{"compound": "CuAu-ordered In0.5Ga0.5P", "space_group": "No. 115", "system": "neutral P monovacancy, 32-atom cell", "method": "r2SCAN+rVV10", "remark": "doubtful", "total spin magnetic moment of the cell [Bohr magnetons]": 1}
{"compound": "CdHg3Te4", "space_group": "P-43m", "method": "LDA (VWN)", "remark": "doubtful: it includes the strain energy of another functional's geometry", "formation energy referenced to the F-43m phases of HgTe and CdTe [meV/atom]": 3.275}
{"compound": "InP", "method": "LDA", "bulk modulus B_0 [GPa]": 71, "measured": "bulk modulus 72.5 GPa"}
{"compound": "CaSb2(010) slab", "space_group": "No. 11", "system": "8.6 Å film", "method": "PW91", "electron work function [eV]": 3.86}
{"compound": "HfTi2N3", "space_group": "I4/mmm", "system": "(110) surface, 8.7 Å film", "method": "PBEsol", "mean nearest-neighbor separation [Å]": 2.060, "slab thickness d between the centres of the outermost atoms [Å]": 6.656, "min. internuclear distance [Å]": 2.001}
{"compound": "InAlAsBi", "space_group": "No. 160", "method": "PBE", "VRH shear modulus G [GPa]": 22.76, "VRH Young's modulus [GPa]": 57.97, "elastic tensor component C11 [GPa]": 77.39, "elastic tensor component C12 [GPa]": 28.28, "elastic tensor component C13 [GPa]": 22.28, "elastic tensor component C33 [GPa]": 83.65}
{"compound": "rutile-type SiO2(100) slab", "system": "6.3 Å film", "method": "LAK", "CBM depth below vacuum [eV]": 3.59, "measured": "SiO2 (amorphous): electron affinity 0.9 eV (298 K)"}
{"compound": "TaMoS2Se2", "space_group": "No. 187", "system": "neutral Ta-on-Se antisite defect, under -3% of biaxial strain in the (0001) plane (on the ordered crystal's own axes), 24-atom cell, from the pure elements", "method": "LDA", "remark": "doubtful: it includes the strain energy of another functional's geometry", "formation energy [eV]": 2.23}